First-principles data

aluminum nitride AlN, Ti_{Al}-Zn_{Al}, charge -1, spin 1/2, about Cs symmetry / PBEsol on HSE06 geometries / net unpaired spin on all aluminum atoms combined 0.10 electrons / net unpaired spin on all nitrogen atoms combined 0.10 electrons / net unpaired spin on all titanium atoms combined 0.80 electrons / net unpaired spin on all zinc atoms combined 0.01 electrons
HfZrO4 [Pc], Al on Zr's site next to W on Hf's site, polar orthorhombic phase, Hf and Zr in alternate (001) planes, charge -2, spin 3/2, about C1 symmetry / r2SCAN on HSE06 geometries / net unpaired spin on all aluminum atoms combined 0.01 electrons / net unpaired spin on all hafnium atoms combined 0.04 electrons / net unpaired spin on all oxygen atoms combined 0.64 electrons / net unpaired spin on all tungsten atoms combined 2.15 electrons / net unpaired spin on all zirconium atoms combined 0.16 electrons
corundum (Al2O3), Ta_{Al}, charge +1, spin 1/2, about C1 symmetry / DD-PBE0 on HSE06 geometries / net unpaired spin on all aluminum atoms combined 0.03 electrons / net unpaired spin on all oxygen atoms combined 0.25 electrons / net unpaired spin on all tantalum atoms combined 0.72 electrons
β-Ga2O3, Al_{Ga}-Zn_{Ga}, charge +1, spin 1, on the Ga site with 4 O at a mean 1.84 Å and the Ga site with 6 O at a mean 2.00 Å, about C1 symmetry / r2SCAN on HSE06 geometries / net unpaired spin on all aluminum atoms combined -0.01 electrons / net unpaired spin on all gallium atoms combined -0.04 electrons / net unpaired spin on all oxygen atoms combined 2.03 electrons / net unpaired spin on all zinc atoms combined 0.02 electrons